Simulation summary

We ran optB88-vdW on rev-vdW-DF2 geometries on an ordered monolayer of the thiol C2H6S (R-SH → RS* + ½ H2, R = ethyl) on clean Co(0001) (molecules packed at 3.81 per nm², 1 to a cell) (remark: not checked against measurements; uncertain by about 0.2 μB) and found that its change in spin moment of the ferromagnetic slab upon adsorption is -0.6 μB per molecule.